Calculated properties

Crystal & Symmetry & Case & Theory & Density of states within about 0.2 eV of the Fermi level [states/eV per atom] & Mean Fermi velocity [10⁵ m/s] \\
\hline
Ti$_{2}$CN & Pmm2 & under biaxial strain of +2.4% in the (100) plane, other dimensions fixed & PW91 & 0.759 & 2.160 \\